Simulation summary

Co at the Σ9 (111)/(-1-15)[1-10] asymmetric tilt grain boundary in fcc Cu, substitutional solute on the Cu site, 1.0 atoms nm⁻² by DFT-LDA (remark: a lower structure may exist; the solute's site lies off the boundary plane) => moment on the Co solute atom 1.10 μ_B